First-principles data

Ni2SiO4 [Fd-3m], +3% biaxial strain in the (111) plane, other dimensions held | LDA+U | calculated band gap: 2.72 eV
Zr8Pd [I4/mmm, tetragonal] | MACE-MPA-0 (machine-learned potential) | wavenumber of the lowest-lying optical phonon at the Brillouin zone centre (negative if imaginary): -44.88 cm⁻¹
MgAl2SeS2Te [P1, triclinic] | SOGGA11-X | calculated band gap: 4.96 eV
PdInSn [Ima2, orthorhombic] | HSE | formation enthalpy: -0.50 eV per atom
MgLu3Y2 [P4/mmm, tetragonal] | HSE | calculated band gap: 0.00 eV
CaRu2Zn2B [P4/mmm] | GGA-PBEsol | intrinsic resistivity at 300 K: 45.8 μΩ·cm
SrIn2SnO6 [R-3, rhombohedral] | GGA-PBEsol | elastic constant C44: 30.50 GPa | Poisson's ratio (Hill): 0.278 | longitudinal sound velocity vl (polycrystalline): 5.256 km s⁻¹ | vt (polycrystal): 2.914 km s⁻¹ | Debye temperature ΘD from the average sound velocity: 387.8 K
MgHgZn2O4 [Pmm2, orthorhombic] | GGA-PBEsol | GH: 28.22 GPa | Young's modulus (Voigt–Reuss–Hill average): 78.66 GPa | Poisson's ratio (Hill): 0.394 | longitudinal sound velocity vl (polycrystalline): 4.894 km s⁻¹ | vt (polycrystal): 2.050 km s⁻¹ | Debye temperature ΘD from the average sound velocity: 293.8 K
Mg2Cd2ZnTe5 [R3m, rhombohedral] | r²SCAN | bulk elastic modulus: 40 GPa
RbMgAuSe2 [P2/c, monoclinic], at the lattice parameters of KMgAuSe2 | r2SCAN+D3(BJ)+SOC | calculated band gap: 2.36 eV
In3Al2P5 [R3m] | GGA-PBEsol (remark: doubtful: two programs disagree under PBEsol) | lattice thermal conductivity in the c direction at 300 K: 15.04 W m-1 K-1
VRuCoSi3 [R3m, rhombohedral], (0001) in-plane biaxial strain of -1% | r²SCAN | mean atomic volume: 13.8 Å³/atom